| Crystal | Symmetry | Case | Method | Remark | Result |
|---|---|---|---|---|---|
| TiN (titanium nitride) | No. 225 | (110) equi-biaxial tensile straining with free Poisson relaxation perpendicular to the plane | r²SCAN | run without spin, though a magnetic state lies lower at the highest stress | minimum phonon frequency over q-points commensurate with a small supercell at a biaxial strain of 8% (excluding acoustic modes at Γ, imaginary given as negative) -0.73 THz |
| 3C-silicon carbide | - | vanadium dopant on a silicon site, q = +1, defect density 1×10²⁰ cm⁻³, without phonon-carrier scattering | HSE06 (partly with r²SCAN force constants) + T-matrix and Boltzmann transport | the same calculation in r2SCAN missed its lab check on dopants that give free carriers; the defect's scattering is probably a little low; may not be converged in the phonon mesh; from a small supercell, whose images affect the defect strongly | κ_lat at 300 K with boundary scattering (L = 20 nm) 31.8 W m-1 K-1; κ_lat at 300 K with boundary scattering (L = 100 nm) 74.2 W m-1 K-1; κ_lat at 300 K with boundary scattering (L = 1000 nm) 145 W m-1 K-1 |
| pristine Rh(111) | - | C atom (in C4MoO4; bonded to O and Mo, and to Rh of the surface) of reacted Mo(CO)6 (split into C4MoO4 (on Rh) and 2 × CO (on Rh)), coverage 1.01 × 10¹⁴ cm⁻² | RPBE ΔSCF on r²SCAN+rVV10 geometries | its lab check passed, but had no case like this; other products may be lower | binding energy of the C 1s photoemission line (zero at the Fermi level, calibrated using one measured line) 285.02 eV |
| F on O's site in amorphous In-Ga-Zn oxide (In:Ga:Zn = 4:1:1) | - | at an O site originally bonded to Ga at 2.07 Å, In at 2.18 Å, In at 2.19 Å, In at 2.20 Å, Fermi level at the conduction band minimum, against ½F2 and ½O2 | HSE06 (relaxed in HSE06) | a learned potential made the glass; not checked against measurements; one site in one model | formation energy in charge state +1 -1.54 eV; formation energy in charge state -1 1.92 eV |